[r²SCAN+rVV10] Pb3S2Cl2 [C2/m]: energy above hull = 86 meV/atom, cohesive energy = 3.51 eV/atom, density = 5.69 g/cm³, formation energy with spin-orbit coupling = -0.822 eV/atom
[r2SCAN] cadmium pyroantimonate [Imma]: formation energy = -1.54 eV per atom